Simulation summary

## cubic ZnTe, sulfur replacing tellurium (S_Te), doped with 3.7% sulfur
DD-RSH-CAM results
calculated largest gap near E_F: 2.341 eV
calculated E_LUMO − E_HOMO: 2.341 eV
experimental value: undoped ZnTe (cubic, F-43m): band gap 2.25 eV (300 K)

## LiLa2FeO6 in R-3, Pd substituting for Fe, 1 in 4
r²SCAN results
remark: not the ground state
calculated largest gap near E_F: 1.210 eV
calculated E_LUMO − E_HOMO: 0.000 eV